Simulation summary

Q: What does GGA-PBE give for Ba1 O3 Re1 (P6<sub>3</sub>/mmc, #194)?
A: The volume is 15.6 Å³ per atom.

Task: estimate the B3LYP result for Cs1 Lu1 O6 Ti2 (Amm2, #38) (at 1.5 GPa).
Answer: calculated smallest direct gap 4.662 eV

Task: estimate the PBE0 result for zinc-blende BP.
Answer: calculated band gap 2.64 eV
In experiments on BP (F-43m), the band gap is 2.1 eV (indirect).

Task: estimate the GGA-PBE result for ordered In<sub>0.25</sub>Ga<sub>0.75</sub>P<sub>0.75</sub>Sb<sub>0.25</sub> (Pmm2, #25) ([100] axis strained uniaxially by -1.2%).
Answer: longest distance from P to its first shell of neighbours 2.582 Å and mean transverse strain 0.264 %